Ba1 Si2 (P6/mmm), (112̄0) plane strained biaxially by -3%, remaining dimensions unchanged | HSE06 (remark: doubtful) | energy relative to the unstrained cell 18.50 meV/atom
Au1 Ni1 O2 (P6₃/mmc), keeping the AuRhO₂ lattice | HSE06 (remark: without LO-TO splitting) | highest zone-center phonon frequency 554 cm-1
Si1 Ta3 (I4/mmm) | PBEsol | density of states within about 0.2 eV of the Fermi level 0.958 states/eV per atom | Drude plasma energy (mean over directions) 4.851 eV | Drude plasma energy (in the basal plane) 5.322 eV | Drude plasma energy (along c) 3.733 eV | resistivity times mean free path, ρλ (mean over directions) 9.699 10⁻¹⁶ Ω m² | resistivity times mean free path, ρλ (in the basal plane) 8.737 10⁻¹⁶ Ω m²
Ag3 F1 O4 S1 (P4̄3m), under uniaxial strain of -3% in the [110] direction, other dimensions fixed | PBEsol | energy relative to the unstrained cell 3.329 meV/atom | uniaxial stress, positive in tension -2.741 GPa
Hf3Ru2Pd (P4/mmm) | MACE-MPA-0 (machine-learned potential) | lowest optical phonon at the zone centre (negative if imaginary) 54.93 cm⁻¹
ferroelectric LiTaO₃ (R3c) | PBEsol | static dielectric constant 40.8; vs experiment: static permittivity 47 (298 K)
Al2 Pd3 Zn1 (P4/mmm) | PBEsol (remark: without LO-TO splitting) | highest zone-center phonon frequency 312 cm-1
Pb1 Sn5 Te6 (C2/m) | LDA (remark: without LO-TO splitting) | highest zone-center phonon frequency 123 cm-1
CuGaSeTe (I212121), +2.4% biaxial strain in the (100) plane, other dimensions held | vdW-DF3-opt2 | energy relative to the unstrained cell 8.620 meV/atom | mean in-plane stress, positive in tension 2.705 GPa
Co1 Fe3 Ni1 (Cmcm) | LDA (VWN) | net magnetic moment 1.88 μB/atom
F2 Li2 O6 Se1 Te1 (Cm) | PBEsol | mean electron effective mass 0.79 m_e
Ag1 Cu1 Hg1 Se2 Sn1 Te2 (C2), (010)-plane biaxial strain: -0.8% | r²SCAN | longest distance from Sn to its first shell of neighbours 2.778 Å | strain normal to the (010) plane 1.137 %
Ga5AlP4Bi2 (Pmm2), on the lattice of Ga5AlP4Sb2 | HSE06 | theoretical smallest direct gap 0.484 eV
Al3 Ga4 In1 N8 (R3m) | r²SCAN | theoretical smallest direct gap 1.490 eV
As5 P3 (P1) | r2SCAN+D4+SOC (remark: doubtful: it includes the strain energy of another functional's geometry) | energy of mixing from P and As in the Cmce structure 35.90 meV/atom
Be2 F3 I1 (Cm) | rVV10 | mean electron effective mass 0.46 m_e